Computed values

triclinic GeFCl (space group P1, triclinic), neutral native Ge interstitial, 36 atoms/cell by r²SCAN+rVV10 -> calculated largest gap near EF 1.859 eV, calculated ε(lowest unoccupied) − ε(highest occupied) 1.859 eV